First-principles data

Task: estimate the r2SCAN result for neutral interstitial Cs (Cs_i) in ordered Cs0.5Li0.5CuBr2 (I222) (calculated in a cell of 32 atoms).
Answer: maximum displacement of a host atom from its unrelaxed position 0.560 Å

Task: estimate the PET-OMat-S (machine-learned potential) result for Mg6AuBi2 (P-62m).
Answer: lowest q = 0 optical phonon frequency ν_opt (minus sign if imaginary) 41.74 cm^-1

Q: What does PBEsol give for the (100) face of CoPtCu2 (I-4m2) (slab thickness = 3.7 Å)?
A: The density of electronic states g(E) within roughly 0.2 eV on either side of the Fermi level is 0.949 states/eV per atom, the spin polarisation near the Fermi level is -48.80 % and the largest on-site spin moment is 1.694 μ_B.

Q: What does rMGGAC give for O substituting for C in HfZr2CN2 (I4/mmm) (1 in 5)?
A: The density of electronic states g(E) within roughly 0.4 eV on either side of the Fermi level is 0.291 states/eV per atom.

Task: estimate the PET-OMat-S (machine-learned potential) result for the (11-20) surface of Hf2Ni3CuAl2 (P3m1) (6.1 Å film).
Answer: surface energy 2.0 J m⁻²

Task: estimate the LDA result for a sheet of CrAlSe3 (P21/m) (2 layers).
Answer: electron effective mass m* 0.72 mₑ

Task: estimate the PBEsol result for Mn4FeNi15 (P4/mmm).
Answer: bulk modulus B_0 210 GPa

Task: estimate the HSE06 result for a substitutional Cd impurity at the Ga site (CdGa) (2-fold site) in SrNi2Ga9 (P6/mmm) (1 out of 18).
Answer: density of electronic states g(E) within roughly 0.4 eV on either side of the Fermi level 0.282 states/eV per atom